First-principles data

Nb4W3Mo2 [No. 164], (10-10) surface, 15.6-Å-thick slab by DFT-HSE06 -> density of states N(E) averaged over approximately EF ± 0.2 eV 0.612 states/eV per atom
Fe9O10 [No. 2], neutral oxygen-site vacancy (site 4 of 5), 38-atom supercell, Fe-rich conditions by DFT (LDA) (remark: not the ground state; doubtful: it includes the strain energy of another functional's geometry) -> energy of formation 1.2 eV
Au5Zn2Al2 [No. 12] by BLYP -> density of states N(E) averaged over approximately EF ± 0.2 eV 0.249 states/eV per atom
MgHf2In3 [No. 123], (110) surface, 8.8-Å-thick slab by DFT-PBEsol -> E_surf 1.2 J/m2
Cs2PdSeTe [No. 8], arsenic substitutional on tellurium, 1 in every 7 substituted by DFT-HSE06 -> cell length a 9.055 Å, lattice parameter b 11.04 Å, c 3.971 Å, avg. dopant–NN distance (2 neighbors) 2.430 Å, change in cell volume per atom -0.764 %
Ag2GaS3 [No. 9], (010) surface, 12.0-Å-thick slab by DFT-PBEsol -> E_surf 0.5 J/m2
Au2Ga2Sn [No. 194] by OFR2 -> calculated electronic band gap 0.0 eV
Hg3Zn2Te5 [Imm2], (100) surface, 4.5 Å film by DFT-PBEsol -> electron affinity (EA) 3.5 eV
BaTiO3 [No. 12], (001) surface, 18.1-Å-thick slab by DFT-PBEsol -> ionization potential (IP) 6.3 eV
Mg2ZnO3 [No. 65], (010) surface, 19.1-Å-thick slab by DFT (LDA) (remark: doubtful: it includes the strain energy of another functional's geometry) -> E_surf 1.1 J/m2
RbScGeBr6 [No. 149], (11-20) surface, 14.0-Å-thick slab by DFT-HSE06 -> calculated direct band gap 3.857 eV
CoNiCu4 [No. 156], (11-20) surface, 7.5-Å-thick slab by DFT-PBEsol -> net spin moment 0.4 Bohr magnetons per atom
ilmenite-type CoTiO3, (0001) surface, 13.8-Å-thick slab by DFT-PBEsol -> density of states N(E) averaged over approximately EF ± 0.2 eV 0.693 states/eV per atom, electron spin polarization in an energy window around EF -100 %, maximum site-projected spin moment 2.540 μ_B
Nb5Te4 [I4/m] by rev-vdW-DF2 -> density of states N(E) averaged over approximately EF ± 0.4 eV 0.651 states/eV per atom
CuSbTe [No. 62] by DFT-r2SCAN -> B0 52 GPa
Ti2Ta2N3 [No. 69] by DFT-r2SCAN -> density of states N(E) averaged over approximately EF ± 0.4 eV 0.446 states/eV per atom
Al2NP [No. 160], oxygen substitutional on phosphorus, 1 in every 7 substituted by r2SCAN+D3(BJ) -> cell length a 3.369 Å, c 17.52 Å, avg. dopant–NN distance (4 neighbors) 2.070 Å, change in cell volume per atom -3.307 %
Y2Ir2O7 [No. 227], antimony substitutional on iridium, 1 in every 8 substituted by r2SCAN+SOC -> ΔE_sub -2.2 eV
Nb2RuCo3 [No. 194], (10-10) surface, 12.4-Å-thick slab by DFT-PBEsol -> net spin moment 0.0 Bohr magnetons per atom
Cd2Zn3S5 [Cm], (010) surface, 5.8 Å film by DFT-PBEsol -> ionization potential (IP) 5.9 eV
LiCuGa2Se4 [No. 121] by DFT-PBEsol -> harmonic mean of the directional hole effective masses 0.298 m0
Zr3RuZn2 [P-3m1], Hg substituting for Zn, 1 in 12 by PET-OMat-S (machine-learned potential) -> ΔE_sub 0.6 eV
ordered Sr0.75Ca0.25HfO3 [No. 6], scandium substitutional on hafnium (site 2 of 2), 1 in every 8 substituted by AK13 -> net spin magnetisation per cell 1.002 μ_B, maximum site-projected spin moment 0.123 μ_B
RuZn6 [No. 225], copper substitutional on zinc, 1 in every 24 substituted by DFT-HSE06 -> ΔE_sub -0.1 eV